DFT results

ωB97X-D3(BJ) run on reactant complex of the gas-phase reaction Al(CH3CH(CH3)O)(CH3)2 + Si(NH2)(OSiH3)3 → Al(CH3CH(CH3)O)(CH3)(NH2) + Si(CH3)(OSiH3)3, singlet; second reactant: a molecular model of an amino group on oxide; surface modeled: silicon oxynitride finished: entropy at 298 K and 1 bar relative to the separated reactants = -259.5 J/(mol K), total Hirshfeld charge on the first reactant's atoms = -0.20 e
ωB97X-D3(BJ) run on Ru(C2H5)Cl(CO)3···Zn(C2H5)Cl product complex formed by gas-phase ligand exchange between RuCl2(CO)3 and Zn(C2H5)2, spin singlet finished: Ru-Cl distance (bond that the reaction breaks) = 2.46 Å, Ru-Cl Mayer bond order (bond that the reaction breaks) = 0.55, Zn-C distance (bond that the reaction breaks) = 2.85 Å, Zn-C Mayer bond order (bond that the reaction breaks) = 0.06, Ru-C distance (bond that the reaction forms) = 2.14 Å, Ru-C Mayer bond order (bond that the reaction forms) = 0.86
PBE0-D3(BJ)/SMD//B3LYP-D4 run on aqueous cleavage of the Si-O bond of Si-OH at a corner of the cube Si8O12, whose other corners bear H (a cluster model of SiO2) by water (helped by H3PO4), associative pathway, 3 additional explicit waters, etchant concentration 1 mol/L (remark: this method missed its lab check; the change with temperature is unreliable) finished: log10 of the Eyring rate per bond in s⁻¹ (80 °C, 1 mol/L of etchant) = -0.8, log10 of the Eyring rate per bond in s⁻¹ (160 °C, 1 mol/L of etchant) = -0.4
LAK with a full core hole on r2SCAN geometries run on Ga2O3 (amorphous), O atom (neighbours Ga at 1.90 Å (which has 4 O), Ga at 1.90 Å (4 O), Ga at 1.98 Å (5 O)), pristine, quenched model 8, 1 eV broadening, energies calibrated against the measured ZnO peak (remark: not checked against measurements; a learned potential made the glass) finished: peak cross-section of the O K-edge absorption (1st of 3 peaks) = 1.17 Mb, peak cross-section of the O K-edge absorption (2nd of 3 peaks) = 0.87 Mb, peak cross-section of the O K-edge absorption (3rd of 3 peaks) = 0.42 Mb
optB88-vdW on rev-vdW-DF2 geometries run on H-passivated Si(110) surface with one H per top-layer Si, ordered monolayer of the alkene C6H12 (Si-H* + R-CH=CH2 → Si-CH2CH2R*, R = butyl) (remark: this kind of calculation missed its lab check) finished: packing density with the lowest energy per molecule (out of 3.19 and 4.79) = 4.79 molecules/nm²
r2SCAN+rVV10 run on α-cristobalite SiO2(101) surface with 4.9 single silanol groups/nm², reaction O-WF5* + H2S → O-WF4(SH)* + HF (co-reactant's ligand exchange; following O-H* + WF6 → O-WF5* + HF; the grafted W is bonded to one O of the surface), in-plane supercell area of 1.63 nm² (remark: charges from the smooth valence density) finished: Bader charge of the reacting O atom at the transition state = -1.45 e, Bader charge of the reacting W atom at the transition state = 3.19 e, Bader charge of the reacting F atom at the transition state = -0.74 e, Bader charge of the reacting S atom at the transition state = -0.33 e
ωB97X-D3(BJ) run on gas-phase abstraction Ir(EtCp)(CO)2 + Cl → Ir(cyclo[C(CHCH3)CHCHCHCH])(CO)2 + HCl finished: Hirshfeld charge on the Ir in the first product = 0.05 e, Cl-H distance (new bond in the second product) = 1.28 Å, Cl-H Mayer bond order (new bond in the second product) = 0.99, Hirshfeld charge on the Cl in the second product = -0.13 e
HSE06 (partly with r2SCAN force constants) + T-matrix and Boltzmann transport run on zinc-blende gallium arsenide, Ti atom occupying a Ga lattice site, defect conc. 1E20/cm3, q = -1, 2 unpaired e⁻, excl. free-carrier scattering (remark: the same calculation in r2SCAN missed its lab check on dopants that give free carriers; leaves out scattering by the defect's spin or reorientation; from a small supercell, whose images affect the defect strongly) finished: mean phonon-defect scattering rate from the mass change alone (0.5 THz) = 0.0010 ns⁻¹, mean phonon-defect scattering rate from the mass change alone (1 THz) = 0.019 ns⁻¹, mean phonon-defect scattering rate from the mass change alone (1.5 THz) = 0.13 ns⁻¹, mean phonon-defect scattering rate from the mass change alone (2 THz) = 0.94 ns⁻¹, mean phonon-defect scattering rate from the mass change alone (3 THz) = 5.6 ns⁻¹, mean phonon-defect scattering rate from the mass change alone (4 THz) = 0.87 ns⁻¹
r2SCAN run on ZnInGaO4 (space group R3m), Pt on Ga's site, ordered model, neutral, 1 unpaired electron finished: distance from Pt to O (the 2 nearest O) = 2.02 Å, stretching force constant between Pt and O (the 2 nearest O) = 12.2 eV/Å², distance from Pt to O (the 3rd to 4th nearest O) = 2.04 Å, stretching force constant between Pt and O (the 3rd to 4th nearest O) = 9.6 eV/Å², distance from Pt to O (the 5th nearest O) = 2.18 Å, stretching force constant between Pt and O (the 5th nearest O) = 5.7 eV/Å²
PBE0-D3(BJ)//ωB97X-D3(BJ) run on the gas-phase dissociative electron attachment e⁻ + Co(SiH3)(CO)4 → Co(SiH3)(CO)3⁻ (rearranged) + CO (remark: not checked against measurements; the double hybrid and the other functionals disagree) finished: thermochemical threshold energy at 0 K = -0.64 eV
HISS run on N_O-H complex near the a-HfO2/a-InGa3Zn2O8 interface, 0.6 Å into the a-InGa3Zn2O8 from interface 1 (remark: one site in one model; includes a wider rearrangement of the stack; the passivant doesn't stay bonded at the defect; not checked against measurements) finished: binding energy (positive if bound) relative to a free H atom (charge +4 before and after) = 3.93 eV, binding energy (positive if bound) relative to a free H atom (charge +3 before and after) = 3.19 eV, binding energy (positive if bound) relative to a free H atom (charge +2 before and after) = 2.96 eV, binding energy (positive if bound) relative to a free H atom (charge +1 before and after) = 3.16 eV
r2SCAN run on In-Ga-Zn oxide (amorphous, 1:4:1 metal atomic ratio), O atom (bonded to 2 Ga and 2 Zn; 3.45 Å from the defect) at interstitial H (charge +1; as a hydroxyl; nearest metals Ga at 2.4 Å, Zn at 2.5 Å, In at 2.6 Å, In at 2.8 Å and Zn at 3.4 Å) (remark: not checked against measurements; a learned potential made the glass; without the cell's charged background, about 0.2 eV higher per unit of positive charge; with the core hole its sign may differ) finished: initial-state O 1s binding-energy shift (relative to its element's mean in the defect-free film) = 0.52 eV, initial-state O 1s binding-energy shift (relative to the same atom without the defect) = 0.16 eV
rev-vdW-DF2 run on Si-terminated RhSi(011) (MnP type) with subsurface interstitial N, b shortest, c longest (b < a < c), N layer of 5.1 nm⁻², 4 per cell, least tightly bound atom in the most stable site between 2.15 and 4.3 Å below the surface, with the others still on the surface finished: height of N above the clean surface's top atoms = -2.54 Å, distance from N to the nearest Si = 1.77 Å, distance from N to the nearest Rh = 2.20 Å, distance from N to the nearest other N of the layer = 3.60 Å, Bader charge of N = -1.88 e
DD-PBE0 on HSE06 geometries run on zinc-blende gallium phosphide, H interstitial adjacent to a missing Ga atom, charge -1, spin 1/2, about Cs symmetry, nucleus: Ga with 4 P at 2.34 to 2.39 Å, 5.83 Å from the atom with the most spin, mean of 2 alike (remark: the isotropic part lacks core polarization) finished: isotropic ⁶⁹Ga hyperfine coupling a = 30.5 MHz, axial ⁶⁹Ga hyperfine coupling b (A∥ = a + 2b) = 4.70 MHz
RPBE run on Cu on the Ru site at the coincidence interface between RuAl(110) and O-terminated α-quartz SiO2(0001), area per solute 1.26 nm², supercell with 10:6 surface cells, rotation angle 0°, in-plane strains in SiO2 of 1.1% and -1% (remark: the same calculation in r2SCAN missed its lab check; an idealized interface, with no sites tried inside the SiO2; the partner has distorted; the host has moments that may be an artifact; the interface was relaxed in a higher electronic state; the conductor would break within itself first; the fracture surfaces are metastable; the bare oxygen-rich face may have a lower form) finished: Rice-Wang change in the work of separation per solute atom (negative if embrittling) (solute on the RuAl fracture surface) = 0.88 eV
DD-RSH-CAM run on fluorite calcium fluoride, Bi atom occupying a Ca lattice site (remark: a further charge may be stable; the carriers may be the host's own; a charge may not be stable) finished: highest stable charge = 3 e